DFT results

At the optB88-vdW level, cesium hexachloroplumbate(IV) (space group Fm-3m) (using the Cs2PtCl6 cell parameters) shows a theoretical band gap of 1.2 eV.
According to PBEsol0, ScAl2N3 (space group P3m1) has a theoretical band gap of 4.9 eV.
According to DFT-HSE06, HgTe (space group F-43m) (at 8 GPa) has a theoretical band gap of 0.5 eV. Experiment gives HgTe (zincblende, F-43m) at ambient pressure a band gap of 0.0 eV (298 K, zero-gap, direct).
According to vdW-DF, Ti2AlC MAX phase (space group P63/mmc) (-2% biaxial strain in the (0001) plane) has a theoretical band gap of 0.0 eV. In the lab, unstrained Ti2AlC (MAX phase, P63/mmc) shows a band gap of 0 eV (a metal, no gap).